We ran r²SCAN+rVV10 on P42/nmc tetragonal ZrO2, Lu on 6.25% of cation sites, compensating O vacancies on 1.56% of O sites (clamped to the polar phase's (111) plane at -2% biaxial strain, in its own lowest orientation, one quasi-random Zr30Lu2O63 cell) and found that its mean Born effective charge on Lu atoms is 3.96 e, its mean Born effective charge on Zr atoms is 5.41 e and its mean Born effective charge on O atoms is -2.70 e. We ran r²SCAN+rVV10 on the P21/c monoclinic phase of ZrO2 with Lu dopants at 6.25% of cation sites and charge-neutralizing O vacancies at 1.56% of sites (stress-free, one quasi-random Zr30Lu2O63 cell) and found that its mean Born effective charge on Lu atoms is 3.82 e, its mean Born effective charge on Zr atoms is 5.27 e and its mean Born effective charge on O atoms is -2.63 e.